Simulation summary

YScTe₃Se in P1̄ by DFT-r2SCAN -> modulus of rigidity 21 GPa, modulus of elasticity 54 GPa